r2SCAN predicts that NbRh (P2/m) (remark: not checked against measurements; the lattice has imaginary phonons at 295 K in one or more functionals) has a SF, summed over both spins of 39.3 Å⁻², an average carrier speed at the Fermi level of 4.76 ×10⁵ m/s and a density of states at the Fermi level of 0.957 states/(eV atom).

r2SCAN+rVV10 gives SiH2I2 on (1×1)-H/Ru(0001), H at fcc sites (undissociated, 0.99 molecules/nm²) a q_ads (Bader, net) of 0.02 e and a work function shift upon adsorption of -0.17 eV.

r2SCAN+rVV10 predicts that CF4 adsorbed on hydroxylated α-Al2O3(0001), with 15.3 bridging OH per nm² (coverage 0.73 per nm², intact) has a q_ads (Bader, net) of -0.02 e and a vacuum level shift ΔE_vac due to adsorption of 0.01 eV.

rev-vdW-DF2 gives W(CO)6 adsorbed on the W(110) surface a d(O_ads–W_surf), shortest of 2.31 Å, a longest tungsten-carbon bond length in the adsorbate of 2.07 Å and a longest carbon-oxygen bond length in the adsorbate of 1.17 Å.

r2SCAN+rVV10 gives the non-polar Pbcn phase of Hf0.5Zr0.5O2 with 6.25% of the cations replaced by Sc and 1.56% of the O sites vacant for charge compensation (coherent with the (001) plane of the polar phase at -3% biaxial strain, in its own most stable orientation, one SQS supercell (Hf15Zr15Sc2O63)) an average effective coordination number of O of 2.9 and a mean interatomic distance from O to its bonded neighbors of 2.070 Å.

PBEsol ΔSCF on r2SCAN+rVV10 geometries gives a Si atom (in ClH2Si; bonded to 2 H and Cl, and to N of the surface) of reacted SiH2Cl2 (split into ClH4NSi (with NH2 from the slab, with no bond to the surface) and Cl (on Si)) on silicon (100) surface (2×1) whose dimers each carry one hydrogen atom and one NH2 group, with all the groups on the same side of the row (areal coverage of 0.85 per square nanometer) (remark: not checked against measurements; other products may be lower) a Si 2p3/2 CLS (reference: Si bonded to 2 H and 2 Cl in SiH2Cl2 gas) of -2.70 eV.

r2SCAN-D4//ωB97X-D3(BJ) gives the gas-phase EI fragmentation pathway TiCl4(NH3) + e⁻ → [TiCl4]⁺ + NH3 + 2e⁻ (remark: not checked against measurements) an Eth (thermochemical, 0 K) of 11.76 eV.

r2SCAN predicts that an O atom (bonded to 2 In, 1 Ga and 1 Zn; 3.87 Å from the defect) at an O vacancy holding one H (charge +1; as H on metal; the missing O was bonded to 1 In, 1 Ga and 1 Zn; nearest metals Ga at 1.8 Å, Zn at 2.1 Å, In at 2.4 Å, Zn at 3.0 Å and Ga at 3.5 Å) in a-InGaZnO4 (remark: such values missed their lab check; a learned potential made the glass; includes a lasting rearrangement of the glass) has a ¹⁷O QCC (C_Q) of -2.36 MHz and a quadrupole asymmetry parameter η of 0.55.

HSE06 gives a Si atom (bonded to 1 H at 1.79 Å and 3 C at 1.84 to 1.85 Å; bonded to the added H; 5.9 Å into the 4H-SiC from the interface at the Si face (0001) of 4H-SiC) at interstitial H (charge +1; 4.5 Å into the 4H-SiC from the interface at the Si face (0001) of 4H-SiC) in a stack of nitrided SiO2/4H-SiC (polar faces) (remark: one small model of the interface) an IAO partial charge on Si in the ground state of 1.11 e.

PBE0-D3(BJ)//ωB97X-D3(BJ) predicts that the gas-phase dissociative ionization e⁻ + GaMe(iPr) → Ga(iPr) + CH3⁺ + 2 e⁻ (remark: not checked against measurements) has an Eth (thermochemical, 0 K) of 11.49 eV.

RPBE on r2SCAN geometries gives a substitutional nickel impurity at the tungsten site in trigonal ditungsten carbide (P-31m) (remark: not checked against measurements) a heat of solution of nickel (references: bulk Ni and bulk W) of 0.57 eV.

ωB97M-V//ωB97X-D3(BJ) gives the gas-phase reaction MoOCl4 + Si(OCH3)(OSiH3)3 → MoO(OSi(OSiH3)3)Cl3 + CH3Cl (second reactant: a molecular model of a methoxy group; surface modeled: silica) an Eckart transmission coefficient for the highest-energy transition state at 100 °C of 1.3, an Eckart transmission coefficient for the highest-energy transition state at 200 °C of 1.2, an Eckart transmission coefficient for the highest-energy transition state at 300 °C of 1.1 and an Eckart transmission coefficient for the highest-energy transition state at 400 °C of 1.1.

r2SCAN+rVV10 predicts that wurtzite ZnO with Y on 8.33% of the cation sites and compensating vacancies on 4.17% of the cation sites (stress-free, one quasi-random Zn42Y4O48 cell) has a mean atomic charge of Zn from Bader analysis of 1.28 e, a mean atomic charge of Y from Bader analysis of 2.21 e and a mean atomic charge of O from Bader analysis of -1.30 e.

r2SCAN on r2SCAN+rVV10 geometries gives a surface O atom (bonded to H and Ga, and to Hf of the adsorbate; level with the adsorbate-free surface's top heavy atom) beside the adsorbed product of the step O-H* + HfCl4 → O-HfCl3* + HCl on GaAs(110) with one OH on each surface Ga atom and one H on each surface As atom (areal coverage of 0.74 per square nanometer) (remark: the surface is metastable, as it has a lower form; the product may have lower forms) an atoms-in-molecules (AIM) charge on O in the ground state of -1.28 e and a final-state Bader charge of O, including the core-hole charge of -0.84 e.

ωB97M-V//ωB97X-D3(BJ) predicts that the gas-phase dissociation SnMe2(NH2)⁺ → SnMe2⁺ + NH2 (remark: not checked against measurements) has a 0 K dissociation energy of 3.58 eV.

RPBE-D3//r2SCAN+rVV10 gives HOAc on a clean AlN(10-10) surface (undissociated, 1.08 molecules/nm²) (remark: not checked against measurements; at best metastable, as a reacted form is lower in r2SCAN+rVV10) an adsorption energy (negative if bound) of -1.88 eV.

r2SCAN + harmonic transition-state theory gives an O vacancy near the interface of monoclinic HfO2(001) on amorphous SiO2 (0.5 Å into the monoclinic HfO2 from interface 2, total charge +1, reaction: H in the O vacancy → the vacancy + H on a nearby anion) (remark: one path at one site in one model; only H's modes are counted; no tunnelling; not checked against measurements) a hydrogen/deuterium rate ratio of the forward reaction at 125 °C of 2.0, a hydrogen/deuterium rate ratio of the forward reaction at 400 °C of 1.6, a reverse H/D kinetic isotope effect at 125 °C of 3.7 and a reverse H/D kinetic isotope effect at 400 °C of 2.4.

r2SCAN gives Ge (Fd-3m) (in uniaxial strain normal to (110), lateral lattice held) a ΔV/V0 at 1.2% tensile strain of 1.2 %, a ΔV/V0 at 3% tensile strain of 3.0 %, a ΔV/V0 at 6% tensile strain of 6.0 %, a ΔV/V0 at 9% tensile strain of 9.0 %, a ΔV/V0 at 12% tensile strain of 12.0 % and a ΔV/V0 at 15% tensile strain of 15.0 %.

LAK on r2SCAN geometries predicts that an O atom (neighbours Zn at 1.88 Å (which has 4 O), Zn at 1.94 Å (4 O), Zn at 2.00 Å (4 O), In at 2.20 Å (6 O); 2.39 Å from the defect) at interstitial H (charge 0; as H on metal; nearest metals Zn at 1.7 Å, In at 2.3 Å, In at 2.5 Å, In at 3.1 Å and Zn at 3.2 Å) in amorphous In-Ga-Zn-O (In:Ga:Zn = 5:1:6) (remark: a learned potential made the glass; the structure isn't a minimum in HSE06; this form is never the stable one in HSE06) has a Ns↑ − Ns↓ in the atom's PAW sphere of 0.004 electrons and a np↑ − np↓ within the atomic PAW sphere of 0.095 electrons.

PBEsol ΔSCF on r2SCAN+rVV10 geometries predicts that a surface O atom (bonded to 2 Hf, and to Si of the adsorbate; 0.1 Å above the adsorbate-free surface's top heavy atom) beside reacted SiMe3(NHSiMe3) (split into C3H9Si (on O) and C3H10NSi (on Hf)) on clean monoclinic HfO2(-111) surface (areal coverage of 0.76 per square nanometer) (remark: its lab check passed, but had no case like this; other products may be lower) has an O 1s core ionization energy (relative to the vacuum level of the surface with no adsorbate, calibrated using one experimental peak) of 536.33 eV and an O 1s chemical shift referenced to the substrate's own O 1s line of 0.68 eV.

HSE06 on r2SCAN geometries gives an O atom (bonded to 3 In and 1 Zn; 3.29 Å from the defect) at an O vacancy (charge +2; the missing O was bonded to 4 In; nearest metals In at 2.1 Å, In at 2.2 Å, In at 2.3 Å, In at 2.3 Å and In at 3.4 Å) in amorphous In-Zn-O with In:Zn = 5:1 (remark: such values missed their lab check; a learned potential made the glass; includes a lasting rearrangement of the glass; the sign means little, as η is near 1) a ¹⁷O QCC (C_Q) of 1.02 MHz.

LAK on r2SCAN geometries gives a Ga atom (neighbours O at 1.81, 1.86, 1.91 and 1.92 Å; nearest metal Ga at 2.78 Å; 2.18 Å from the defect) at an O vacancy (charge +2; the missing O was bonded to 3 Ga; nearest metals Ga at 2.2 Å, Ga at 2.2 Å, Ga at 2.8 Å, Ga at 3.3 Å and Zn at 3.4 Å) in amorphous Ga-Zn oxide (Ga:Zn = 2:1) (remark: such values missed their lab check; a learned potential made the glass; includes a lasting rearrangement of the glass) a ⁷¹Ga quadrupole coupling C_Q (eQV_zz/h) of 38.2 MHz and a quadrupole asymmetry parameter η of 0.47.

r2SCAN gives an O atom (bonded to 2 Hf at 2.18 to 2.22 Å and 2 Mo at 2.19 to 2.25 Å; 1.7 Å into the monoclinic HfO2(010) from the electrode's outer plane) in a stack of m-HfO2(010) between two Mo(110) contacts (5.6 extra O/nm²) (remark: one small model of the interface) an oxygen net charge from Bader partitioning of the ground-state density of -1.32 e and an electron gain Δn at the core-hole site (bands within ~1 eV of EF) of -0.01.

PBE0-D3(BJ)/SMD//B3LYP-D4 with no outer waters predicts that the aqueous conversion of [In(C4H5O4)(OH)(H2O)4]⁺ (octahedral, singlet, ligand bound by 1 carboxyl O, protonated at carboxyl O) to [In(C4H4O4)(H2O)5]⁺ (octahedral, singlet, ligand bound by 1 carboxyl O) (balanced by liquid water; ligand, in any protonation state: succinate) (remark: not checked against measurements) has a standard Gibbs free energy change at 25 °C of -4.9 kJ mol⁻¹.